First-principles data

DFT-r2SCAN run on ordered ZnS0.5Se0.5 (R-3m) finished: density of electronic states g(E) within roughly 0.2 eV on either side of the Fermi level = 0.127 states/eV per atom
DFT (LDA) run on SrAl2HfO6 (R32), pressure: 16 GPa (remark: doubtful) finished: m_h* (harmonic average over directions) = 1.064 m_e